formula & functional & remark & segregation energy from its most stable site in bulk Mo (negative if bound) [eV] \\
\hline
P diffusion along the Σ3 (112)[1-10] symmetric tilt grain boundary in bcc Mo & DFT (PBEsol) & the same calculation in r2SCAN missed its lab check & -0.39 \\